Relaxed structures from a DFT study of these cases:
- an As vacancy with added Cl near the interface of Al2O3 on cation-terminated In0.5Ga0.5As(001)
- an As vacancy near the interface of Al2O3 on cation-terminated In0.5Ga0.5As(001)

They can include metastable forms and reference structures, such as a clean host or a free molecule. Learned potentials proposed many of the starting structures, and made any amorphous part.

A periodic cell (Al58As47ClGa28H2In28O98), relaxed in r2SCAN:
262
Lattice="11.849 0 0 0 11.7451 0 0.4268 0.5867 31.418" pbc="T T T"
In 6.52 5.658 0.017
In 0.466 0.145 0.054
Ga 9.094 3.167 0.103
O 7.876 10.62 0.135
Ga 2.659 3.345 0.248
In 11.441 6.623 0.272
In 6.139 0.09 0.469
Ga 2.906 9.196 0.846
Ga 8.979 9.301 0.851
As 4.391 4.766 1.525
As 7.659 1.84 1.668
As 10.263 4.737 1.668
As 7.54 7.493 1.75
As 1.687 1.694 1.831
As 1.557 7.493 1.833
As 10.557 10.806 1.884
As 4.425 10.648 2.006
In 0.058 3.246 3.134
In 5.935 3.297 3.09
Ga 9.036 0.391 3.232
Ga 3.12 6.111 3.198
Ga 8.894 6.102 3.251
In 6.008 8.989 3.292
In 0.093 9.144 3.32
Ga 3.018 0.37 3.401
As 1.708 4.661 4.644
As 7.653 10.564 4.632
As 4.478 1.818 4.727
As 10.324 1.859 4.729
As 7.537 4.654 4.706
As 4.351 7.614 4.747
As 10.312 7.599 4.683
As 1.699 10.568 4.805
In 6.061 0.271 6.146
In 0.123 6.164 6.127
Ga 8.977 9.1 6.144
In 11.907 0.332 6.182
Ga 3.053 3.233 6.17
Ga 8.938 3.25 6.199
In 5.995 6.16 6.19
Ga 3.043 9.1 6.245
As 10.364 4.704 7.613
As 7.608 7.651 7.633
As 4.441 10.579 7.646
As 10.324 10.568 7.634
As 1.694 1.769 7.65
As 7.611 1.751 7.67
As 4.396 4.691 7.655
As 1.663 7.632 7.679
Ga 3.061 0.285 9.11
Ga 8.989 0.285 9.128
In 5.992 3.222 9.127
In 11.929 3.227 9.122
Ga 3.033 6.141 9.115
Ga 9.016 6.181 9.062
In 6.008 9.103 9.127
In 11.913 9.128 9.14
As 7.673 4.697 10.515
As 10.373 1.735 10.615
As 4.389 1.758 10.603
As 1.671 4.696 10.605
As 4.41 7.59 10.567
As 10.357 7.6 10.595
As 1.664 10.609 10.605
As 7.611 10.57 10.589
Ga 9.006 3.245 12.032
In 6.115 6.171 11.985
Ga 2.99 9.033 11.986
Ga 8.977 9.078 12.017
In 6.047 0.337 12.055
Ga 3 3.206 12.076
In 11.935 6.13 12.119
In 0.177 0.394 12.182
As 4.339 10.55 13.345
As 4.551 4.622 13.391
As 10.389 10.508 13.446
As 7.637 1.838 13.524
As 7.626 7.639 13.533
As 10.346 4.653 13.591
As 1.673 7.615 13.603
As 1.629 1.978 13.762
Ga 9.09 0.323 14.822
Ga 3.385 6.233 14.771
In 5.973 9.206 14.837
Ga 2.99 11.944 14.838
Ga 8.983 6.133 15.027
In 5.984 3.225 15.097
In 11.753 8.985 15.091
In 11.822 3.502 15.501
As 7.642 10.667 16.168
As 4.675 1.254 16.305
As 1.594 10.561 16.325
As 4.571 7.637 16.354
Cl 2.934 4.662 16.478
As 10.37 1.545 16.551
As 7.677 4.575 16.56
As 10.354 7.401 16.676
Ga 2.824 8.818 17.535
Ga 8.789 9.062 17.529
In 0.587 5.544 17.619
In 6.409 6.465 17.812
Ga 8.911 2.836 18.026
In 0.389 0.375 18.067
O 1.43 7.599 18.088
In 6.441 11.952 18.106
Ga 3.445 1.923 18.169
O 7.341 8.216 18.43
O 1.627 2.054 18.566
O 7.89 1.515 18.954
O 4.453 3.206 19.037
H 9.686 3.733 19.027
O 3.248 9.809 18.957
O 8.729 10.223 19.105
O 3.498 5.977 19.465
O 4.017 0.779 19.613
O 0.773 4.645 19.618
Al 0.837 8.198 19.611
O 5.882 10.522 19.702
Al 4.656 4.761 19.772
O 6.144 5.778 19.801
O 11.285 9.229 19.779
Al 7.241 9.365 19.794
Al 1.197 2.971 20.022
O 11.678 11.682 20.013
Al 10.158 10.663 20.135
Al 4.069 10.796 20.078
O 11.757 7.026 20.607
Al 4.409 2.235 20.709
Al 8.022 1.467 20.776
O 11.511 2.514 20.772
O 2.186 8.242 20.798
Al 3.149 6.799 20.911
O 6.283 2.147 20.954
O 9.6 0.533 21.113
O 2.618 2.954 21.091
Al 0.481 5.499 21.133
O 7.157 8.255 21.214
Al 6.213 6.709 21.346
O 4.801 4.014 21.414
Al 10.88 8.402 21.428
O 8.571 3.109 21.493
O 9.506 9.637 21.475
Al 11.456 0.858 21.63
O 3.202 10.575 21.721
Al 10.316 3.284 21.893
Al 6.727 3.687 21.929
O 2.137 5.647 21.89
O 4.563 6.954 21.954
O 7.388 11.906 21.958
O 10.97 4.924 22.141
O 4.334 1.106 22.206
Al 2.132 9.219 22.298
O 1.279 0.925 22.379
Al 3.069 4.116 22.428
O 6.95 5.453 22.365
O 9.812 7.421 22.492
Al 8.414 8.605 22.549
O 0.314 9.103 22.489
Al 6.021 1.058 22.648
Al 9.008 11.49 22.82
Al 2.865 12.009 22.847
O 10.877 11.473 23.04
O 11.041 2.337 23.209
O 6.536 2.699 23.381
Al 10.301 6.022 23.427
O 2.838 8.107 23.536
O 1.617 3.777 23.598
O 4.154 4.791 23.685
O 8.542 9.991 23.73
Al 1.092 2.073 23.773
Al 3.804 6.597 23.773
Al 11.848 10.274 23.809
O 8.863 1.195 23.947
O 7.565 7.716 23.873
Al 7.316 6.001 24.037
O 1.842 10.393 23.987
O 8.981 5.193 24.221
O 2.819 1.297 24.349
O 6.209 0.466 24.407
O 11.75 6.377 24.399
Al 7.361 1.791 24.621
Al 1.187 5.133 24.717
O 5.252 6.83 24.741
Al 10.342 1.703 24.877
Al 2.415 9.005 25.007
Al 8.169 8.959 25.142
O 12.116 1.477 25.214
Al 5.05 4.71 25.228
O 6.82 4.821 25.247
O 2.627 5.983 25.233
O 11.042 9.589 25.215
O 6.359 9.568 25.423
O 9.473 7.602 25.565
Al 8.561 4.164 25.706
Al 11.406 7.797 25.673
O 10.26 3.382 25.762
Al 3.709 1.496 25.875
Al 5.398 8.177 25.897
Al 6.092 11.245 25.886
O 4.636 3.069 25.952
O 7.849 2.55 26.081
O 1.259 8.35 26.143
O 3.727 8.803 26.147
O 9.767 0.526 26.268
O 1.045 4.337 26.301
O 4.588 11.846 26.555
O 8.607 9.734 26.718
Al 10.303 10.534 26.689
Al 0.753 1.083 26.83
O 4.542 5.395 26.899
Al 2.63 5.145 27.006
O 11.161 6.603 27.035
O 12.109 11.206 27.047
O 2.407 1.527 27.118
Al 11.43 3.698 27.084
Al 9.394 6.68 27.061
O 6.599 7.493 27.072
O 6.962 12.084 27.226
O 8.756 5.062 27.251
Al 8.482 1.298 27.37
Al 2.606 8.149 27.539
Al 4.868 3.7 27.72
O 11.562 2.102 27.86
O 1.933 6.505 27.956
Al 7.648 8.859 28.049
Al 5.617 6.358 28.112
O 3.113 3.851 28.199
O 10.837 9.479 28.208
O 4.186 7.62 28.341
Al 12.128 6.245 28.436
Al 5.424 12.157 28.367
O 4.923 2.137 28.472
O 8.84 2.691 28.54
O 6.291 4.639 28.453
O 8.879 7.483 28.479
O 6.081 9.732 28.452
Al 12.221 10.454 28.609
Al 8.034 4.241 28.716
O 11.765 4.533 28.679
O 1.972 9.566 28.654
Al 3.088 1.997 28.754
O 9.243 12.074 28.824
Al 10.557 1.455 29.221
O 3.72 11.942 29.153
Al 5.19 8.59 29.415
Al 10.011 8.503 29.465
O 8.454 9.524 29.533
O 6.16 7.126 29.742
O 11.453 7.214 29.676
Al 3.026 10.505 29.747
O 11.758 11.812 29.708
Al 8.077 11.183 29.791
O 6.523 12.061 29.842
O 1.727 2.173 29.915
Al 0.642 3.576 30.02
O 8.327 4.772 30.433
O 10.897 2.715 30.568
O 4.169 9.399 30.569
H 4.125 3.296 30.688
O 1.49 4.692 31.071
O 10.469 8.833 31.188
O 2.13 10.799 31.232

A periodic cell (Al58As47ClGa28H2In28O98, charge +1, net moment 1 μB), relaxed in r2SCAN:
262
Lattice="11.849 0 0 0 11.7451 0 0.4268 0.5867 31.418" pbc="T T T"
In 6.53 5.649 0.021
In 0.475 0.133 0.062
Ga 9.099 3.159 0.109
O 7.877 10.612 0.155
Ga 2.671 3.337 0.251
In 11.445 6.61 0.28
In 6.133 0.079 0.477
Ga 2.906 9.179 0.847
Ga 8.98 9.29 0.86
As 4.39 4.762 1.513
As 7.653 1.832 1.659
As 10.256 4.729 1.666
As 7.535 7.481 1.743
As 1.688 1.682 1.825
As 1.553 7.481 1.829
As 10.557 10.8 1.88
As 4.415 10.637 2.003
In 0.043 3.223 3.107
In 5.921 3.281 3.069
Ga 9.023 0.379 3.211
Ga 3.107 6.095 3.178
Ga 8.878 6.086 3.239
In 5.991 8.967 3.269
In 0.08 9.126 3.305
Ga 3.003 0.353 3.391
As 1.685 4.643 4.606
As 7.637 10.544 4.595
As 4.46 1.806 4.705
As 10.306 1.847 4.706
As 7.517 4.637 4.686
As 4.332 7.598 4.724
As 10.294 7.582 4.661
As 1.681 10.551 4.787
In 6.038 0.242 6.097
In 11.877 0.31 6.145
Ga 3.024 3.226 6.121
In 0.09 6.124 6.084
Ga 8.949 9.082 6.103
Ga 8.913 3.231 6.166
In 5.968 6.138 6.156
Ga 3.02 9.079 6.212
As 7.584 1.719 7.618
As 1.658 1.77 7.595
As 4.362 4.67 7.612
As 10.319 4.69 7.59
As 1.638 7.587 7.62
As 7.575 7.638 7.591
As 10.287 10.548 7.592
As 4.421 10.558 7.605
Ga 3.031 0.289 9.016
In 5.951 3.179 9.048
Ga 8.954 6.165 9.023
In 11.86 9.056 9.046
Ga 8.943 0.256 9.078
In 11.881 3.199 9.074
Ga 3.009 6.125 9.064
In 5.979 9.078 9.087
As 1.634 10.568 10.438
As 4.38 1.71 10.545
As 1.632 4.68 10.542
As 7.568 4.684 10.456
As 4.38 7.569 10.53
As 10.305 1.716 10.563
As 10.292 7.585 10.552
As 7.572 10.546 10.557
Ga 2.992 3.19 11.947
Ga 8.893 3.232 11.934
Ga 2.966 9.088 11.86
In 6.011 0.292 12.037
In 6.028 6.125 11.988
In 11.903 6.129 12.037
Ga 8.912 9.048 11.993
In 11.929 11.966 11.998
As 4.344 10.473 13.339
As 4.415 4.598 13.418
As 1.579 7.768 13.425
As 10.308 10.482 13.436
As 1.684 1.723 13.474
As 7.572 1.836 13.493
As 10.228 4.666 13.451
As 7.598 7.564 13.514
Ga 3.143 6.305 14.57
Ga 8.979 0.279 14.81
In 11.639 2.943 14.782
Ga 3.006 11.866 14.824
In 5.899 9.043 14.852
In 5.946 3.233 15.071
Ga 9.009 6.157 15.056
In 11.663 8.948 15.09
Cl 1.341 4.942 15.573
As 7.542 10.61 16.162
As 4.619 1.296 16.303
As 1.53 10.573 16.285
As 4.397 7.447 16.375
As 10.33 1.522 16.539
As 7.661 4.568 16.528
As 10.393 7.343 16.739
Ga 2.859 8.964 17.527
Ga 8.795 9.033 17.484
In 6.439 6.465 17.8
Ga 8.899 2.882 18.014
In 0.416 0.414 18.07
In 6.434 11.976 18.108
Ga 3.461 1.963 18.213
In 1.973 5.607 18.169
O 1.554 7.717 18.191
O 7.299 8.24 18.397
O 1.651 2.067 18.643
O 7.912 1.526 18.941
O 3.301 9.954 18.934
O 4.428 3.311 19.049
H 9.694 3.741 19.023
O 8.764 10.198 19.08
O 4.105 0.85 19.636
O 3.532 6.024 19.597
Al 0.883 8.262 19.691
O 5.923 10.556 19.726
O 0.898 4.648 19.781
O 6.171 5.842 19.822
O 11.307 9.243 19.815
Al 7.267 9.379 19.777
Al 4.742 4.796 19.868
O 11.692 11.702 20
Al 1.236 2.951 20.129
Al 10.171 10.67 20.131
Al 4.126 10.862 20.114
O 11.858 7.068 20.698
Al 8.052 1.488 20.775
Al 4.461 2.281 20.758
O 11.522 2.527 20.812
O 2.269 8.325 20.841
O 6.33 2.206 20.956
O 9.622 0.546 21.109
Al 3.193 6.883 21.073
O 2.68 2.958 21.166
O 7.21 8.284 21.208
Al 0.524 5.533 21.252
Al 6.287 6.746 21.388
O 8.612 3.127 21.517
O 4.845 4.045 21.471
Al 10.914 8.435 21.471
O 9.533 9.674 21.495
Al 11.47 0.86 21.638
O 3.244 10.634 21.744
Al 10.346 3.308 21.943
Al 6.81 3.702 21.976
O 2.2 5.697 21.993
O 4.646 6.976 22.01
O 7.415 11.935 21.96
O 4.388 1.139 22.23
O 10.985 4.951 22.197
O 1.3 0.951 22.387
O 7 5.471 22.393
Al 2.171 9.29 22.356
Al 3.104 4.129 22.502
O 9.84 7.453 22.513
O 0.353 9.148 22.513
Al 8.444 8.637 22.563
Al 6.065 1.071 22.684
Al 9.034 11.504 22.827
Al 2.902 12.067 22.858
O 10.903 11.494 23.047
O 11.069 2.361 23.251
O 6.579 2.706 23.411
Al 10.302 6.061 23.476
O 1.629 3.8 23.625
O 2.886 8.13 23.556
O 4.191 4.796 23.747
O 8.564 10.016 23.746
Al 1.096 2.092 23.798
Al 11.873 10.307 23.84
Al 3.829 6.603 23.868
O 7.591 7.74 23.873
O 8.893 1.205 23.961
O 1.875 10.413 24.011
Al 7.303 6.035 24.086
O 8.988 5.221 24.258
O 6.243 0.469 24.426
O 2.842 1.332 24.361
O 11.773 6.405 24.418
Al 7.397 1.79 24.655
Al 1.199 5.16 24.75
O 5.312 6.853 24.768
Al 10.363 1.711 24.908
Al 2.443 9.023 25.033
O 12.138 1.466 25.234
Al 8.192 8.977 25.155
O 11.062 9.608 25.232
Al 5.092 4.654 25.27
O 6.844 4.815 25.275
O 2.642 6.012 25.259
O 6.385 9.576 25.439
O 9.497 7.614 25.573
Al 8.588 4.173 25.727
Al 11.429 7.82 25.697
O 10.289 3.394 25.779
Al 3.724 1.488 25.901
Al 5.427 8.194 25.935
Al 6.113 11.248 25.906
O 4.674 3.039 25.986
O 7.88 2.558 26.107
O 1.282 8.364 26.159
O 3.753 8.81 26.167
O 9.783 0.535 26.289
O 1.072 4.346 26.323
O 4.601 11.834 26.566
O 8.627 9.742 26.734
Al 10.319 10.544 26.715
Al 0.77 1.083 26.857
O 4.564 5.379 26.907
Al 2.654 5.146 27.038
O 11.184 6.611 27.045
O 2.425 1.526 27.138
Al 11.453 3.704 27.105
Al 9.417 6.687 27.072
O 6.634 7.49 27.087
O 12.127 11.207 27.067
O 6.975 12.094 27.239
O 8.781 5.067 27.271
Al 8.498 1.301 27.396
Al 2.626 8.149 27.555
Al 4.889 3.689 27.757
O 11.578 2.106 27.876
O 1.952 6.508 27.975
Al 5.645 6.353 28.12
Al 7.67 8.86 28.064
O 3.134 3.849 28.223
O 10.853 9.479 28.221
O 4.213 7.61 28.338
Al 5.438 12.147 28.385
O 4.939 2.127 28.502
O 6.313 4.634 28.466
Al 12.146 6.248 28.45
O 8.901 7.486 28.49
O 6.093 9.727 28.45
O 8.866 2.691 28.562
Al 0.389 10.451 28.627
Al 8.057 4.242 28.731
O 11.781 4.537 28.695
O 1.988 9.56 28.662
Al 3.104 1.99 28.779
O 9.256 12.072 28.841
Al 10.567 1.459 29.236
O 3.733 11.935 29.165
Al 5.208 8.585 29.422
Al 10.027 8.502 29.48
O 8.468 9.524 29.548
O 6.181 7.123 29.747
O 11.469 7.219 29.685
O 11.767 11.811 29.718
Al 3.041 10.496 29.756
Al 8.093 11.181 29.811
O 1.735 2.17 29.926
O 6.535 12.048 29.852
Al 0.652 3.573 30.036
O 8.339 4.773 30.444
O 10.909 2.714 30.582
O 4.181 9.387 30.573
H 4.133 3.27 30.698
O 1.502 4.69 31.083
O 10.476 8.822 31.204
O 2.132 10.784 31.233

A periodic cell (Al58As47ClGa28H2In28O98, charge +2), relaxed in r2SCAN:
262
Lattice="11.849 0 0 0 11.7451 0 0.4268 0.5867 31.418" pbc="T T T"
In 6.539 5.636 0.02
In 0.478 0.117 0.06
Ga 9.106 3.141 0.107
O 7.898 10.605 0.142
Ga 2.671 3.32 0.242
In 11.445 6.609 0.279
In 6.148 0.065 0.466
Ga 2.923 9.17 0.858
Ga 8.993 9.283 0.858
As 4.399 4.747 1.52
As 7.664 1.815 1.666
As 10.272 4.717 1.668
As 1.7 1.67 1.829
As 1.564 7.469 1.835
As 7.552 7.471 1.75
As 10.57 10.787 1.893
As 4.438 10.63 2.01
In 0.066 3.221 3.112
In 5.939 3.272 3.072
Ga 9.04 0.371 3.222
Ga 3.123 6.086 3.186
Ga 8.899 6.076 3.243
In 6.016 8.963 3.278
In 0.102 9.117 3.314
Ga 3.025 0.35 3.392
As 1.706 4.637 4.633
As 7.657 10.539 4.622
As 4.482 1.8 4.72
As 10.329 1.845 4.716
As 7.538 4.628 4.696
As 4.353 7.595 4.736
As 10.315 7.575 4.678
As 1.706 10.547 4.797
In 6.061 0.243 6.118
In 11.906 0.311 6.148
Ga 3.055 3.219 6.142
In 0.114 6.127 6.105
Ga 8.977 9.075 6.12
Ga 8.939 3.229 6.176
In 5.994 6.137 6.158
Ga 3.049 9.082 6.222
As 7.615 1.72 7.646
As 1.688 1.757 7.622
As 4.401 4.67 7.636
As 10.338 4.69 7.618
As 1.671 7.596 7.645
As 7.6 7.628 7.615
As 10.323 10.549 7.609
As 4.445 10.559 7.638
Ga 3.059 0.287 9.056
Ga 8.98 0.252 9.091
In 6.003 3.197 9.076
In 11.917 3.202 9.081
Ga 3.046 6.13 9.073
Ga 8.975 6.16 9.054
In 6.01 9.074 9.104
In 11.906 9.08 9.068
As 7.61 4.689 10.538
As 1.671 10.566 10.515
As 4.41 1.74 10.569
As 10.348 1.717 10.585
As 1.661 4.694 10.556
As 4.421 7.558 10.565
As 10.33 7.597 10.565
As 7.612 10.538 10.58
Ga 3.012 9.054 11.908
In 6.051 0.309 12.02
In 11.97 0.262 12.047
Ga 3.033 3.234 11.965
Ga 8.966 3.22 11.979
In 11.934 6.149 12.037
Ga 8.958 9.042 12.009
In 6.038 6.121 12.06
As 4.401 10.478 13.335
As 1.728 1.802 13.512
As 7.604 1.839 13.508
As 4.393 4.63 13.52
As 10.339 4.661 13.515
As 1.63 7.696 13.504
As 10.335 10.495 13.464
As 7.659 7.559 13.567
Ga 9.023 0.314 14.822
Ga 3.108 6.26 14.798
Ga 3.079 11.922 14.766
In 5.955 9.068 14.858
In 11.826 3.092 14.957
Ga 8.969 6.019 15.05
In 5.964 3.22 15.071
In 11.795 9.02 15.056
Cl 1.554 4.941 16.244
As 7.589 10.636 16.181
As 1.57 10.705 16.248
As 4.639 1.299 16.311
As 4.467 7.537 16.419
As 10.336 1.605 16.526
As 7.624 4.57 16.581
As 10.349 7.422 16.654
Ga 2.852 9.023 17.405
Ga 8.773 9.087 17.571
In 6.402 6.469 17.866
In 0.356 0.5 18.049
Ga 8.883 2.89 18.043
In 6.407 11.988 18.117
Ga 3.416 2 18.174
O 1.492 7.971 18.181
In 12.054 6.343 18.43
O 7.318 8.236 18.432
O 1.607 2.14 18.558
O 7.907 1.52 18.94
O 4.444 3.272 19.016
H 9.686 3.773 19.03
O 2.823 10.013 19.068
O 8.727 10.233 19.126
O 3.429 6.007 19.503
O 4.019 0.826 19.59
Al 1.353 9.014 19.597
O 5.746 10.452 19.646
O 0.711 4.708 19.682
Al 4.61 4.807 19.81
O 6.103 5.816 19.829
Al 7.202 9.378 19.814
O 11.493 9.355 19.832
Al 1.169 3.033 20.032
O 11.677 11.787 19.983
Al 3.99 10.87 20.124
Al 10.195 10.692 20.161
O 11.713 6.972 20.497
Al 4.418 2.281 20.711
Al 8.027 1.483 20.781
O 11.495 2.565 20.793
O 6.29 2.178 20.93
O 2.25 8.298 20.934
Al 3.12 6.806 20.978
O 9.6 0.529 21.124
O 2.606 2.997 21.079
O 7.161 8.266 21.217
Al 0.453 5.527 21.253
O 4.785 4.025 21.427
Al 6.208 6.728 21.395
Al 10.992 8.382 21.37
O 9.574 9.565 21.402
O 8.575 3.117 21.502
Al 11.454 0.91 21.672
O 3.188 10.609 21.761
Al 10.307 3.312 21.945
Al 6.736 3.696 21.949
O 7.377 11.903 21.927
O 2.114 5.67 21.958
O 4.554 6.937 21.989
O 4.339 1.126 22.181
O 10.96 4.934 22.24
O 1.29 0.951 22.389
O 6.94 5.454 22.386
Al 3.058 4.12 22.464
O 9.897 7.426 22.487
Al 8.492 8.581 22.52
O 0.356 9.073 22.523
Al 2.173 9.237 22.455
Al 6.023 1.052 22.655
Al 9.01 11.508 22.834
Al 2.875 12.057 22.862
O 10.89 11.448 23.018
O 11.04 2.301 23.21
O 6.534 2.682 23.38
Al 10.281 6.064 23.516
O 1.613 3.774 23.618
O 2.898 8.114 23.632
O 4.164 4.77 23.717
O 8.582 9.981 23.688
Al 1.095 2.073 23.807
Al 3.829 6.581 23.845
O 7.62 7.708 23.841
Al 11.838 10.25 23.826
O 8.858 1.194 23.95
O 1.845 10.374 24.035
Al 7.261 6.016 24.081
O 8.954 5.198 24.25
O 2.831 1.304 24.363
O 11.775 6.384 24.436
O 6.212 12.191 24.397
Al 7.353 1.78 24.638
O 5.327 6.831 24.729
Al 1.196 5.134 24.753
Al 10.338 1.69 24.907
Al 2.438 9.012 25.095
Al 8.201 8.95 25.117
O 12.116 1.455 25.228
O 11.051 9.573 25.236
Al 5.059 4.618 25.253
O 6.813 4.776 25.258
O 2.646 5.972 25.261
O 6.386 9.547 25.402
O 9.502 7.573 25.552
Al 8.56 4.151 25.716
Al 11.433 7.791 25.713
O 10.27 3.372 25.764
Al 3.716 1.455 25.904
Al 5.429 8.167 25.913
Al 6.103 11.217 25.883
O 4.657 3.007 25.974
O 7.861 2.53 26.091
O 1.275 8.341 26.203
O 3.76 8.772 26.208
O 9.769 0.507 26.269
O 1.06 4.313 26.321
O 4.59 11.794 26.549
O 8.619 9.708 26.708
Al 10.309 10.518 26.713
Al 0.756 1.06 26.849
O 4.557 5.353 26.899
Al 2.646 5.113 27.038
O 2.412 1.494 27.133
Al 11.435 3.68 27.098
O 11.172 6.578 27.052
Al 9.406 6.657 27.061
O 6.611 7.464 27.08
O 12.116 11.183 27.064
O 6.966 12.062 27.217
O 8.761 5.041 27.261
Al 8.485 1.275 27.382
Al 2.626 8.108 27.595
Al 4.885 3.661 27.75
O 11.562 2.08 27.868
O 1.942 6.467 27.985
Al 7.656 8.835 28.047
Al 5.631 6.328 28.125
O 3.131 3.815 28.218
O 10.844 9.455 28.216
O 4.198 7.563 28.387
O 6.076 9.706 28.433
Al 5.435 12.105 28.375
O 4.936 2.091 28.481
O 6.299 4.611 28.472
Al 12.133 6.215 28.457
O 8.89 7.466 28.473
O 8.845 2.663 28.553
Al 12.231 10.424 28.625
Al 8.045 4.218 28.73
O 11.768 4.505 28.694
O 1.98 9.531 28.684
Al 3.101 1.957 28.771
O 9.256 12.042 28.818
Al 10.564 1.428 29.232
O 3.729 11.905 29.158
Al 5.21 8.564 29.429
Al 10.014 8.478 29.471
O 8.453 9.499 29.535
O 6.203 7.112 29.744
O 11.453 7.191 29.687
O 11.764 11.784 29.72
Al 3.039 10.473 29.767
Al 8.098 11.158 29.801
O 6.538 12.021 29.843
O 1.736 2.142 29.925
Al 0.65 3.546 30.031
O 8.341 4.751 30.443
O 10.905 2.686 30.579
O 4.192 9.375 30.585
H 4.143 3.265 30.693
O 1.499 4.663 31.079
O 10.476 8.815 31.193
O 2.145 10.774 31.251
